the intermediate in the aqueous oxidation of the Zn-S bond of Zn(OH)(H2O)2-SH (a cluster model of ZnS) by H2O2 (3 further explicit waters, etchant at 1 mol/L, multistep oxidation; at this point: with the bond whole and a new group other than water on the metal) was studied in ωB97M-V/SMD//B3LYP-D4, where its WBI of the Zn–S bond to the leaving group equals 0.38, its charge of the central Zn in Knizia's intrinsic atomic orbital scheme equals 1.47 e and its IAO charge q(S) of the leaving atom equals -0.84 e.